First-principles data

Q: What does RPBE give for the (111) Bi₂InSr surface [P4/mmm]?
A: The DFT-RPBE adsorption energy E_ad of molecularly adsorbed CO₂ is -0.08 eV.

Task: estimate the RPBE result for the (001) Ni₂TmGe₂ surface [I4/mmm].
Answer: DFT-RPBE adsorption energy E_ad of molecularly adsorbed CO₂ -1.40 eV

Q: What does RPBE give for the (101) MnP-type tungsten phosphide surface?
A: The DFT-RPBE adsorption energy E_ad of molecularly adsorbed CO₂ is -0.44 eV.

Task: estimate the RPBE result for the (101) ErAsTe surface [Pnma].
Answer: DFT-RPBE adsorption energy E_ad of molecularly adsorbed CO₂ -0.17 eV

Q: What does RPBE give for the (001) BiGa₂La₅ surface [I4/mcm]?
A: The DFT-RPBE adsorption energy E_ad of molecularly adsorbed CO₂ is -2.38 eV.

Task: estimate the RPBE result for the (102) AlZnPr₂ surface [P4/mmm].
Answer: DFT-RPBE adsorption energy E_ad of molecularly adsorbed CO₂ -1.32 eV

Q: What does RPBE give for the (011) Zn₅CuZr surface [Pnma]?
A: The DFT-RPBE adsorption energy E_ad of molecularly adsorbed CO₂ is -0.64 eV.

Task: estimate the RPBE result for the (112) Al₂Zn₂Ce surface [I4/mmm].
Answer: DFT-RPBE adsorption energy E_ad of molecularly adsorbed CO₂ -0.47 eV

Q: What does RPBE give for the (11-21) Cu₃Pd₂Ca surface [P6/mmm]?
A: The DFT-RPBE adsorption energy E_ad of molecularly adsorbed CO₂ is -0.18 eV.

Task: estimate the RPBE result for the (001) surface of Mn2Fe4Ga2H [P4/mmm].
Answer: DFT-RPBE adsorption energy E_ad of molecularly adsorbed CO₂ -0.27 eV

Task: estimate the RPBE result for the (101) GaY₂As surface [Cmcm].
Answer: DFT-RPBE adsorption energy E_ad of molecularly adsorbed CO₂ -1.32 eV

Q: What does RPBE give for the (001) AlLa₂Ge surface [Amm2]?
A: The DFT-RPBE adsorption energy E_ad of molecularly adsorbed CO₂ is -1.77 eV.

Task: estimate the RPBE result for the (001) AlY₂Ge surface [Amm2].
Answer: DFT-RPBE adsorption energy E_ad of molecularly adsorbed CO₂ -1.75 eV

Task: estimate the RPBE result for the (110) chalcopyrite lithium indium telluride surface.
Answer: DFT-RPBE adsorption energy E_ad of molecularly adsorbed CO₂ -0.16 eV

Q: What does RPBE give for the (010) Bi₅Sr₃ surface [Fdd2]?
A: The DFT-RPBE adsorption energy E_ad of molecularly adsorbed CO₂ is -0.35 eV.

Task: estimate the RPBE result for the (131) Ir₅Sc surface [Cmmm].
Answer: DFT-RPBE adsorption energy E_ad of molecularly adsorbed CO₂ -0.61 eV

Q: What does RPBE give for the (010) surface of MgPd2Sn2 [Pmmn]?
A: The DFT-RPBE adsorption energy E_ad of molecularly adsorbed CO₂ is -0.65 eV.

Q: What does RPBE give for the (041) Ga₂Ca₅As₆ surface [Pbam]?
A: The DFT-RPBE adsorption energy E_ad of molecularly adsorbed CO₂ is -0.89 eV.